First-principles data

| Compound | Symmetry | Functional | Eu spin moment [μB] | lab value |
|---|---|---|---|---|
| Eu | Im-3m | RPBE | 7.23 | Eu (phase not stated): ordered moment = 5.9 μB (for Eu, 4.2 K, neutron diffraction) |
| rock-salt EuTe | - | r²SCAN+rVV10 | 6.89 | ordered moment = 6.94 μB (NaCl type, for Eu, extrapolated to 0 K) |
| KEuPSe4 | P21/m | r²SCAN+D3 | 6.84 | - |
| EuIr2Si2 | I4/mmm | HSE06+D3 | 6.82 | - |
| EuZn2P2 | P-3m1 | revPBE | 6.75 | - |
| Eu2W3O12 | C2/c | DFT-HSE06 | 5.90 | - |
| K2EuGeSe5 | P21/c | B3LYP | 6.93 | - |
| monazite-type EuPO4 | - | vdW-DF2 | 6.11 | - |